Calculations on hexagonal MgReN2 [P63/mmc, hexagonal] with PET-MAD-S 1.6 (machine-learned potential) yield a lowest optical phonon at the zone centre (negative if imaginary) of 83.56 cm⁻¹.
With PET-OMat-S (machine-learned potential), we obtain for Pb3C2Ge [Cm] a lowest optical phonon at the zone centre (negative if imaginary) of 27.66 cm⁻¹.
With DFT-PBE, we obtain for trigonal MoReP2 [P-3m1, trigonal] a lowest optical phonon at the zone centre (negative if imaginary) of 84.38 cm⁻¹.
Calculations on tetragonal LuSc4N5 [I4/m, tetragonal] with PET-OMat-S (machine-learned potential) yield a lowest optical phonon at the zone centre (negative if imaginary) of 181.4 cm⁻¹.
Calculations on monoclinic InGaAlSb3 [Cm, monoclinic] with MACE-MPA-0 (machine-learned potential) yield a lowest optical phonon at the zone centre (negative if imaginary) of 39.92 cm⁻¹.
Calculations on TiNbCSi [R3m] with SevenNet-l3i5 (machine-learned potential) yield a lowest optical phonon at the zone centre (negative if imaginary) of 191.2 cm⁻¹.
With Tersoff (force field), we obtain for hexagonal-diamond germanium (under +2.4% shear between [11-20] and [0001]) a lowest optical phonon at the zone centre (negative if imaginary) of 109.9 cm⁻¹.
Calculations on trigonal ordered InSe0.5S0.5 [P3m1, trigonal] (at p = 3 GPa) with PBE+D3(BJ) yield a lowest optical phonon at the zone centre (negative if imaginary) of 32.93 cm⁻¹.
Calculations on orthorhombic ordered Si0.5Ge0.5 [Ama2, orthorhombic] (-0.8% [100] uniaxial strain) with DFT-PBEsol yield a lowest optical phonon at the zone centre (negative if imaginary) of 63.64 cm⁻¹.
Calculations on CGeSi14 [P-42m] with PET-MAD-S 1.6 (machine-learned potential) yield a lowest optical phonon at the zone centre (negative if imaginary) of 118.4 cm⁻¹.
With DFT-PBE, we obtain for rutile titanium(IV) oxide [P42/mnm, tetragonal] (+0.75% (001) biaxial strain) a lowest optical phonon at the zone centre (negative if imaginary) of -118.0 cm⁻¹.
Calculations on WZ indium monoarsenide with PET-OMat-S (machine-learned potential) yield a lowest optical phonon at the zone centre (negative if imaginary) of 40.60 cm⁻¹.